Simulation summary

With r2SCAN-D4//ωB97X-D3(BJ), we obtain for gaseous [LiH]2 (name: lithium hydride dimer) (remark: not checked against measurements; the ion is at best metastable) an AEA (anion rearranges) of 0.14 eV and a VDE of the rearranged anion of 1.09 eV.

With HSE06 + Boltzmann transport with a constant mean free path, we obtain for Ta2Se3 (tantalum selenide) (space group No. 11) (r2SCAN-relaxed structure, b < a < c) (remark: the same calculation in r2SCAN missed its lab check; so anisotropic that a polycrystal's value can lie far from the mean) an apparent charge-carrier density from the modulus of the mean Hall constant at 295 K of 0.867 ×10²² cm⁻³ and a Hall mobility at 295 K normalized to a 1 nm mean free path of 1.71 cm²/Vs.